compound & space group & case & functional & surface energy [J/m²] \\
\hline
2H-AgCoO2 & P6_3/mmc, No. 194 & (11-20)-oriented surface, 7.1 Å film & PET-MAD-S 1.6 (machine-learned potential) & 1.72 \\